| compound | space group | system | method | remark | result |
|---|---|---|---|---|---|
| WP2 | C2/m | (100) surface, 11.2 Å film | DFT (PBE) | - | surface energy 1.51 J/m² |
| Ba<sub>2</sub>ZrNbO<sub>6</sub> | P4/mmm | - | PW91 | - | density of states within about 0.4 eV of the Fermi level 0.196 states/eV per atom |
| 1T-CrTe2 | P-3m1 | sheet, 4 layers | DFT-LDA | - | work function 5.27 eV |
| MgCd3SnSiO8 | R3m | - | DFT (PBE) | doubtful: it includes the strain energy of another functional's geometry | energy of mixing from Mg4SnSiO8 and Cd4SnSiO8 in the F-43m structure 25.98 meV/atom |
| MoVS<sub>4</sub> | Pmma | freestanding sheet, 2L | DFT-LDA | - | density of states within about 0.2 eV of the Fermi level 0.508 states/eV per atom |
| K<sub>2</sub>PtC<sub>2</sub>(11-20) | P-3m1 | 5.1 Å slab | DFT (r2SCAN) | - | electron affinity 0.36 eV |
| Li3Al2GaO6 | C2/m | - | DFT (PBEsol) | - | mean electron effective mass 0.31 electron masses |
| Ta<sub>2</sub>NbGe<sub>6</sub> | C222 | - | PBE+rVV10L | doubtful: it includes the strain energy of another functional's geometry | formation energy -0.32 eV per atom |